Simulation summary

When an O atom (bonded to 1 Ga and 2 Zn at 1.82 to 1.98 Å) in amorphous In-Ga-Zn oxide (In:Ga:Zn = 1:1:4) (defect-free, quenched sample 6) is calculated with HSE06 on r2SCAN geometries (remark: such values missed their lab check; a learned potential made the glass), the nuclear quadrupole coupling constant C_Q of ¹⁷O is 4.92 MHz.
When the reaction CH3C(O)2CHC(CH3)O* → CH3C(O)2CHC(CH2)O* + H* on Ir(100) is calculated with rev-vdW-DF2 (remark: not checked against measurements), the energy change of the surface reaction, each species adsorbed on its own is -0.69 eV.
We ran RPBE on r2SCAN geometries on K migration by the vacancy mechanism in NbN [P-6m2] (on Nb's site, paired with a vacancy of Nb) (remark: not checked against measurements; a structure wasn't relaxed in its final electronic state) and found that its binding energy of the solute–vacancy pair (positive values mean binding) is 0.82 eV.
When an unsupported (100) film with a thickness of 1.84 nm, made of tetragonal niobium monophosphide [I4₁md, tetragonal] (11-layer slab at 300 K, current in the [010] direction) is calculated with DFT-r2SCAN (remark: not checked against measurements; magnetic here, unlike the bulk, perhaps spuriously; functionals differ widely on its moments; very sensitive to the Fermi level), the Sharvin conductance per unit width is 3.94 G₀/nm, the specific ballistic conductance G_b/A is 0.166 ×10¹⁵ S/m², the ballistic conductance per area normalized to the bulk value is 2.75, the conductivity relative to bulk at the same constant relaxation time is 1.36 and the relative contribution of the majority spin channel to the total ballistic conductance is 51 %.